Computed values

When InSn in P4/mmm ([100] axis strained uniaxially by +2%) is calculated with GGA-PBEsol (remark: doubtful: the k-mesh, or the interpolation on it, may be too coarse), the energy relative to the unstrained cell is 2.344 meV/atom and the uniaxial stress, positive in tension is 1.349 GPa.
When ZrHfMo in I4mm is calculated with r²SCAN, the volume is 20.1 Å³/atom.
We ran GGA-PBEsol on A15 Cr₃Ge ((001)-plane biaxial strain: -2%) (remark: without LO-TO splitting) and found that its top optical phonon is 359 cm-1.
We ran r²SCAN+rVV10 on MoS₄Sn in Cm ((100)-plane biaxial strain: +1.5%) and found that its lowest optical phonon at the zone centre (negative if imaginary) is 57.96 cm⁻¹.
When CoF₆Ga in R3̄ is calculated with HSE, the largest spin moment on one atom is 3.345 μB.
When CoPtRh₂ in I4̄m2 (same cell size and shape as RuRh₂Pt) is calculated with MS0, the calculated band gap is 0.00 eV.
We ran PET-OMat-S (machine-learned potential) on ordered W₀.₄Mo₀.₆ in R3̄m and found that its lowest optical phonon at the zone centre (negative if imaginary) is 153.9 cm⁻¹.
We ran GGA-PBEsol on LiBeZrAu in F-43m and found that its shear modulus (Hill average) is 47.85 GPa, its Young's modulus (Hill average) is 126.7 GPa, its elastic constant C11 is 155.7 GPa, its elastic constant C12 is 102.0 GPa and its elastic constant C44 is 70.37 GPa.